Simulation summary

We ran strained cells' stresses (r2SCAN) on RbGaSbH (space group P3m1) (temperature: 300, bands: hse06, carriers: electrons, doping: 19) and found that its longitudinal elastic stiffness given to AMSET is 53 GPa.
When Ga₂Al₄O₉ (space group P-3c1) (temperature: 300, bands: hse06, carriers: holes, doping: 19) is calculated with strained cells' stresses (r2SCAN), the longitudinal elastic stiffness given to AMSET is 438 GPa.
When KHoS₂ (space group R-3m) (temperature: 300, carriers: holes, doping: 19) is calculated with strained cells' stresses (PBEsol), the longitudinal elastic stiffness given to AMSET is 89 GPa.
When cinnabar HgTe (space group P3₁21) (temperature: 300, carriers: electrons, doping: 19) is calculated with strained cells' stresses (r2SCAN+rVV10), the longitudinal elastic stiffness given to AMSET is 45 GPa.
We ran strained cells' stresses (r2SCAN+rVV10) on Tl3SCl (space group C2/m) and found that its longitudinal elastic stiffness given to AMSET is 32 GPa.
When Li₄AgCl₅ (space group I4/mmm) (temperature: 300, carriers: electrons, doping: 19) is calculated with strained cells' stresses (r2SCAN+rVV10), the longitudinal elastic stiffness given to AMSET is 65 GPa.
When BeICl (space group P4₂/nmc) (temperature: 300, bands: hse06, carriers: holes, doping: 19) is calculated with strained cells' stresses (r2SCAN+rVV10), the longitudinal elastic stiffness given to AMSET is 27 GPa.
We ran strained cells' stresses (r2SCAN) on GeSeS (space group Cc) (temperature: 300, bands: hse06, carriers: holes, doping: 19) and found that its longitudinal elastic stiffness given to AMSET is 41 GPa.
We ran strained cells' stresses (r2SCAN+rVV10) on BaAgTeBr (space group P4/nmm) (temperature: 300, bands: hse06, carriers: electrons, doping: 19) and found that its longitudinal elastic stiffness given to AMSET is 56 GPa.
When GaPN2 (space group Pc) (temperature: 300, bands: hse06, carriers: holes, doping: 19) is calculated with strained cells' stresses (r2SCAN), the longitudinal elastic stiffness given to AMSET is 253 GPa.
We ran strained cells' stresses (r2SCAN+rVV10) on LiSr₂CuN₂ (space group C2/m) (temperature: 300, bands: hse06, carriers: holes, doping: 19) and found that its longitudinal elastic stiffness given to AMSET is 91 GPa.
When Y₂SiCl₂ (space group R-3m) (temperature: 600, bands: hse06, carriers: electrons, doping: 20) is calculated with strained cells' stresses (r2SCAN+rVV10), the longitudinal elastic stiffness given to AMSET is 54 GPa.
We ran strained cells' stresses (r2SCAN+rVV10) on MoSeS (space group R3m) (temperature: 300, bands: hse06, carriers: holes, doping: 19) and found that its longitudinal elastic stiffness given to AMSET is 103 GPa.
We ran strained cells' stresses (r2SCAN) on Na₂ZrS₃ (space group C2/m) (temperature: 300, bands: hse06, carriers: holes, doping: 19) and found that its longitudinal elastic stiffness given to AMSET is 89 GPa.
We ran strained cells' stresses (r2SCAN) on RbCuPdSe5 (space group P21/m) and found that its longitudinal elastic stiffness given to AMSET is 45 GPa.
When LiRhSeS (space group P-3m1) (temperature: 300, bands: hse06, carriers: holes, doping: 19) is calculated with strained cells' stresses (r2SCAN), the longitudinal elastic stiffness given to AMSET is 119 GPa.
When KSbS₂ (space group C2/c) (temperature: 300, bands: hse06, carriers: holes, doping: 19) is calculated with strained cells' stresses (r2SCAN), the longitudinal elastic stiffness given to AMSET is 31 GPa.
When Mg2GeO4 (space group Imma) (temperature: 300, bands: hse06, carriers: electrons, doping: 19) is calculated with strained cells' stresses (r2SCAN), the longitudinal elastic stiffness given to AMSET is 275 GPa.
When Li₂ThSb₂ (space group P-3m1) (temperature: 600, carriers: holes, doping: 19) is calculated with strained cells' stresses (r2SCAN+rVV10), the longitudinal elastic stiffness given to AMSET is 81 GPa.
When Na2AuBi (space group Cmcm) (temperature: 600, carriers: electrons, doping: 19) is calculated with strained cells' stresses (r2SCAN+rVV10), the longitudinal elastic stiffness given to AMSET is 47 GPa.
When CdBeGeSe₄ (space group I-4) (temperature: 300, carriers: holes, doping: 19) is calculated with strained cells' stresses (r2SCAN+rVV10), the longitudinal elastic stiffness given to AMSET is 72 GPa.
We ran DFT (r2SCAN) on cubic KTaO₃ (temperature: 300, carriers: electrons, doping: 19) and found that its longitudinal elastic stiffness given to AMSET is 390 GPa.
When LuCuCd₂Se₄ (space group P3m1) (temperature: 300, bands: hse06, carriers: electrons, doping: 19) is calculated with strained cells' stresses (r2SCAN+rVV10), the longitudinal elastic stiffness given to AMSET is 85 GPa.
When cubic Hf₃N₄ (temperature: 300, bands: hse06, carriers: electrons, doping: 19) is calculated with strained cells' stresses (r2SCAN), the longitudinal elastic stiffness given to AMSET is 372 GPa.
When TlErTe₂ (space group R-3m) (temperature: 600, carriers: holes, doping: 19) is calculated with strained cells' stresses (PBEsol), the longitudinal elastic stiffness given to AMSET is 66 GPa.
When Sm₂O₂S (space group P-3m1) is calculated with strained cells' stresses (PBEsol), the longitudinal elastic stiffness given to AMSET is 208 GPa.
We ran strained cells' stresses (r2SCAN+D4) on Bi2S3 (space group P-3m1) (temperature: 300, bands: hse06, carriers: electrons, doping: 19) and found that its longitudinal elastic stiffness given to AMSET is 58 GPa.
We ran strained cells' stresses (r2SCAN+rVV10) on Tl₂TeO₃ (space group P3) (temperature: 300, carriers: holes, doping: 19) and found that its longitudinal elastic stiffness given to AMSET is 36 GPa.
We ran strained cells' stresses (r2SCAN) on BaAlGeH (space group P3m1) (temperature: 300, bands: hse06, carriers: holes, doping: 19) and found that its longitudinal elastic stiffness given to AMSET is 105 GPa.
When CuBe₂BS₄ (space group Pmn2₁) (temperature: 300, bands: hse06, carriers: holes, doping: 19) is calculated with strained cells' stresses (r2SCAN), the longitudinal elastic stiffness given to AMSET is 200 GPa.
We ran strained cells' stresses (r2SCAN) on Rb₂Pd₃S₄ (space group Fddd) and found that its longitudinal elastic stiffness given to AMSET is 41 GPa.
When KSbTe₂ (space group R-3m) (temperature: 300, carriers: holes, doping: 19) is calculated with strained cells' stresses (r2SCAN+rVV10), the longitudinal elastic stiffness given to AMSET is 56 GPa.